{"formula": "PbSeO4", "sg": "I4_1/a, no. 88", "xc": "r²SCAN", "m_h* (ab plane) [m_0]": 1.2, "m*_h,∥c [m_0]": 3.0}